Simulation summary

r2SCAN+rVV10 gives TlBiSeBr2 [Pnma] a ΔHf of -0.78 eV/atom. r2SCAN+U gives Li5V3Te7O30 [P1] a ΔHf of -1.60 eV/atom. r2SCAN+rVV10 predicts that CsI4Tl2 [I4/mmm, no. 139] has a ΔHf of -0.91 eV/atom. GGA-PBE predicts that CuEu2Ge2Li [Imm2, no. 44] has a ΔHf of -0.45 eV/atom.